Formula & Case & Method & Remark & gas-phase electronic component of the free-energy barrier at 25 °C [kJ/mol] & Implicit solvation term in ΔG‡ (25 °C) [kJ/mol] & Zero-point energy contribution to the Gibbs free energy of activation at 25 °C [kJ/mol] & ΔH‡_thermal (25 °C, excl. ZPE) [kJ/mol] & Entropy term (-TΔS) of the free energy barrier at 25 °C [kJ/mol] \\
\hline
Si-C hydrolysis step in acidic wet etching of low-k OSG (modeled by the SiF$_3$-CH$_3$ cluster) with aqueous H$_3$O⁺ & plus 6 explicit H2O, etchant conc. 1 M, proceeding associatively & ωB97M-V/SMD//B3LYP-D4 & this method missed its lab check; probably too high, as the hydronium must stay beside the bond & 134.8 & -35.6 & 0.9 & -3.0 & 59.7 \\
aqueous cleavage of the Ge-Ge bond of GeH2(GeH3)-GeH3 (a cluster model of germanium) by HF with acetic acid & 1 M pre-complexed etchant, +3 explicit H2O, direct reaction, no adduct formed & ωB97M-V/SMD//B3LYP-D4 & this method missed its lab check; ωB97M-V's barriers for Ge and SiGe are far above those from measured etch rates & 148.0 & -35.6 & -9.0 & 3.4 & 49.2 \\
aqueous cleavage of the Ge-S bond of Ge(OH)3-SGeH3 (a cluster model of sulfur-passivated germanium) by F⁻ & plus 3 explicit H2O, etchant conc. 1 M, proceeding associatively & ωB97M-V/SMD//B3LYP-D4 & this method missed its lab check & -153.8 & 124.2 & 14.3 & -5.8 & 68.0 \\
the aqueous cleavage of the Si-C bond of Si(OH)3-CH2Cl (a cluster model of a low-k film, as made or after a plasma) by OH⁻ & 3 further explicit waters, etchant at 1 mol/L, associative path & ωB97M-V/SMD//B3LYP-D4 & this method missed its lab check & 57.0 & 34.0 & -1.7 & -1.6 & 4.5 \\
gallium silicate model compound Si(OH)$_3$-OGa(OH)$_2$(H$_2$O) undergoing Si–O cleavage by OH⁻ in aqueous medium & plus 3 explicit H2O, etchant conc. 1 M, proceeding associatively & ωB97M-V/SMD//B3LYP-D4 & this method missed its lab check; the metal has fewer neighbors than in many solids, so may react far more easily than its film; the metal may hold too few waters; forms with a further bridge, which can be much lower, were left out & 141.6 & -30.3 & -9.2 & -2.9 & 5.3 \\
the aqueous cleavage of the Sn-O bond of Sn(CH3)(OH)2-OSn(OH)2CH3 (a cluster model of a tin-oxo resist) by H2SO4 & 3 further explicit waters, etchant at 1 mol/L, its parts already together, a path on which the metal first binds the new group & ωB97M-V/SMD//B3LYP-D4 & this method missed its lab check; the metal has fewer neighbors than in many solids, so may react far more easily than its film; the metal may hold too few waters; ωB97M-V's barriers on metals are below measured ones; forms with a further bridge, which can be much lower, were left out & 71.8 & -40.0 & -3.3 & -2.5 & 4.6 \\
HF$_2$⁻ attack on an In(OH)F(H$_2$O)-NHIn(OH)$_2$(H$_2$O) cluster representing InN with In–N bond rupture in aqueous medium & 3 additional explicit waters, etchant concentration 1 mol/L, via initial coordination of the entering group to the metal & ωB97M-V/SMD//B3LYP-D4 & this method missed its lab check; the metal has fewer neighbors than in many solids, so may react far more easily than its film; the metal may hold too few waters; ωB97M-V's barriers on metals are below measured ones; forms with a further bridge, which can be much lower, were left out & 82.4 & -8.7 & -3.1 & -1.0 & 1.7 \\
the aqueous cleavage of the Ge-O bond of Ge(OH)3-OH by HF2⁻ & 3 further explicit waters, etchant at 1 mol/L, associative path & ωB97M-V/SMD//B3LYP-D4 & this method missed its lab check & -128.0 & 88.9 & 13.2 & -1.2 & 53.5 \\